Calculated properties

I2 La2 Pb1 in P-3m1, No. 164, 2D sheet, layer number N = 1; optB86b-vdW (remark: doubtful: the gap is so narrow that the bands may be inverted); hole effective mass (harmonic mean over directions) 0.503 m_0
Ag2 B1 Ga1 O4 in I-4, No. 82; HSE03 (remark: doubtful); hole effective mass (harmonic mean over directions) 2.898 m_0
La2 Li1 O6 Ta1 in R-3, No. 148; mBEEF; hole effective mass (harmonic mean over directions) 1.430 m_0
Al1 As3 B1 Ga1 in Cm, No. 8; DFT-r2SCAN; hole effective mass (harmonic mean over directions) 0.194 m_0